* CH₃C(C)O(a) → CH₃CO(a) + C(a) on the ruthenium (0001) surface: harmonic transition-state theory on r2SCAN+rVV10//rev-vdW-DF2 (remark: the same calculation in rev-vdW-DF2 missed its lab check on barriers) log10(k_1/s⁻¹), forward step, T = 200 °C 8.1, log10(k_1/s⁻¹), forward step, T = 300 °C 8.9, log10(k_1/s⁻¹), forward step, T = 400 °C 9.5, log10 of the reverse rate constant in s⁻¹ at 300 °C, per site at unit coverages 6.2